DFT results

According to PBEsol+DMFT, a neutral Pt-on-Sb antisite in PtFeHf2Sb2 [I-42d] (24-atom cell) has a max. long-lived d moment (PM state) of 1.441 μB and a maximum equal-time d-shell moment of 2.122 μB.
According to PBEsol+DMFT, Mn2SrSb2 [P-3m1] has a max. long-lived d moment (PM state) of 4.742 μB and a maximum equal-time d-shell moment of 4.771 μB.
At the PBEsol+DMFT level, the AlNi2Mo (110) surface [P4/mmm] (3.8 Å film) shows a max. long-lived d moment (PM state) of 0.175 μB, a maximum equal-time d-shell moment of 1.823 μB and a QP mass enhancement of 1.270.
At the PBEsol+DMFT level, a (010) slab of AgFeY3 (about 8 Å thick (on the ordered crystal's own axes), with Zn for the outermost Ag) shows a max. long-lived d moment (PM state) of 0.312 μB, a maximum equal-time d-shell moment of 1.793 μB and a QP mass enhancement of 1.111.
At the PBEsol+DMFT level, Rh2PtCdO6 [Cmmm] shows a max. long-lived d moment (PM state) of 0.176 μB and a maximum equal-time d-shell moment of 1.211 μB.
According to PBEsol+DMFT, Fe2BaB2O7 [R32] (remark: not the ground state) has a max. long-lived d moment (PM state) of 4.682 μB and a maximum equal-time d-shell moment of 4.711 μB.
At the PBEsol+DMFT level, Ir3NiZr2 [R-3m] shows a max. long-lived d moment (PM state) of 0.087 μB, a maximum equal-time d-shell moment of 1.064 μB and a QP mass enhancement of 1.078.
According to PBEsol+DMFT, RuCoYGe2 [I-4m2] has a max. long-lived d moment (PM state) of 0.102 μB, a maximum equal-time d-shell moment of 1.443 μB and a QP mass enhancement of 1.174.